{"compound": "Cl1 Ga1 Hg1 Te1", "space_group": "P3m1, #156", "method": "r2SCAN+rVV10", "mean electron mass [electron masses]": 0.36}
{"compound": "RbGe2SiP3", "space_group": "Pmc21", "method": "r2SCAN+rVV10", "mean electron mass [electron masses]": 0.43}
{"compound": "N7 Si4 Sr1 Y1", "space_group": "P6₃mc, #186", "method": "r2SCAN", "mean electron mass [electron masses]": 0.49}
{"compound": "Li1 Mg1 O2 Rb1", "space_group": "C2/m, #12", "method": "r2SCAN", "mean electron mass [electron masses]": 0.43}
{"compound": "C₁₆H₁₀F₄O₂S₂", "space_group": "C2/c, #15", "method": "r2SCAN+rVV10", "mean electron mass [electron masses]": 10.00}
{"compound": "α-BaZn₂P₂", "method": "r2SCAN", "mean electron mass [electron masses]": 0.38}
{"compound": "LiBaDyTe3", "space_group": "Cmcm", "method": "r2SCAN+rVV10", "mean electron mass [electron masses]": 0.43}
{"compound": "F6 Hg1 K2 Mg1", "space_group": "Fm3̄m, #225", "method": "r2SCAN", "mean electron mass [electron masses]": 0.65}
{"compound": "Ag1 Cl4 F1", "space_group": "C2/c, #15", "method": "r2SCAN+rVV10", "mean electron mass [electron masses]": 1.40}
{"compound": "TlCa2AcSe4", "space_group": "P2/m", "method": "r2SCAN+rVV10", "mean electron mass [electron masses]": 0.51}
{"compound": "Na1 O3 Rb1 Se1", "space_group": "P3̄m1, #164", "method": "r2SCAN", "mean electron mass [electron masses]": 1.20}
{"compound": "HgCrTeO6", "space_group": "C2/c", "method": "r2SCAN", "mean electron mass [electron masses]": 13.00}
{"compound": "B1 Fe1 Li1 O3", "space_group": "P1, #1", "method": "r2SCAN+U", "mean electron mass [electron masses]": 0.88}
{"compound": "Ca2 In1 O6 Ru1", "space_group": "C2/m, #12", "method": "r2SCAN", "mean electron mass [electron masses]": 1.60}
{"compound": "BaSi₂O₄(OH)₂·2H₂O", "space_group": "P2₁/c, #14", "method": "r2SCAN", "mean electron mass [electron masses]": 0.48}
{"compound": "Cl5 Mg2 Rb1", "space_group": "Cmcm, #63", "method": "r2SCAN+rVV10", "mean electron mass [electron masses]": 0.43}
{"compound": "Fe1 Mg3 Mo4 O24 Sr8", "space_group": "C2/m, #12", "method": "r2SCAN+U", "mean electron mass [electron masses]": 1.60}
{"compound": "La1 S3 Y1", "space_group": "Pnma, #62", "method": "r2SCAN+rVV10", "mean electron mass [electron masses]": 2.10}
{"compound": "ilmenite-type ZnTiO₃", "method": "r2SCAN", "mean electron mass [electron masses]": 3.70}
{"compound": "K4CuAgAs2", "space_group": "C2/m", "method": "r2SCAN+rVV10", "mean electron mass [electron masses]": 0.43}
{"compound": "Br2 Nb1 Se2", "space_group": "C2/m, #12", "method": "r2SCAN+rVV10", "mean electron mass [electron masses]": 0.86}
{"compound": "Br9 Cs3 Er2", "space_group": "R3̄c, #167", "method": "r2SCAN+rVV10", "mean electron mass [electron masses]": 3.70}
{"compound": "Cd1 Cl8 Li3 Tl3", "space_group": "R3̄m, #166", "method": "r2SCAN+rVV10", "mean electron mass [electron masses]": 0.44}
{"compound": "Cr2 K2 Se6 Ti1", "space_group": "C2/m, #12", "method": "r2SCAN+rVV10", "mean electron mass [electron masses]": 2.20}
{"compound": "Cd1 Cu2 S4 Si1", "space_group": "I4̄2m, #121", "method": "r2SCAN", "mean electron mass [electron masses]": 0.23}
{"compound": "Cr1 Mg6 Ni1 O8", "space_group": "P4/mmm, #123", "method": "r2SCAN+U", "mean electron mass [electron masses]": 1.60}
{"compound": "Mn1 O6 Pa1 Pt1", "space_group": "C2/c, #15", "method": "r2SCAN", "mean electron mass [electron masses]": 1.60}
{"compound": "Mg1 O6 Pt1 Sr3", "space_group": "R3̄c, #167", "method": "r2SCAN", "mean electron mass [electron masses]": 8.00}
{"compound": "AgIn5Te8", "space_group": "C2", "method": "r2SCAN+rVV10", "mean electron mass [electron masses]": 0.15}
{"compound": "Li4In3RhO8", "space_group": "R-3m", "method": "r2SCAN", "mean electron mass [electron masses]": 1.30}
{"compound": "MnSO4", "space_group": "Pnma", "method": "r2SCAN+U", "mean electron mass [electron masses]": 0.61}
{"compound": "KLiMnI4", "space_group": "I-4", "method": "r2SCAN+U+rVV10", "mean electron mass [electron masses]": 2.10}